{"compound": "Mg5RhPd5Pb", "space_group": "P4/nmm", "system": "(001) surface", "method": "r²SCAN", "r²SCAN adsorption energy E_ads of molecularly adsorbed H2S [eV]": -0.16}
{"compound": "niobium palladium telluride (NbPd3Te)", "space_group": "Pmmm", "system": "(001) surface plane", "method": "r²SCAN", "r²SCAN adsorption energy E_ads of molecularly adsorbed H2S [eV]": -0.11}
{"compound": "Pd3AsS5(001) surface", "space_group": "P212121", "method": "r²SCAN", "r²SCAN adsorption energy E_ads of molecularly adsorbed H2S [eV]": -0.39}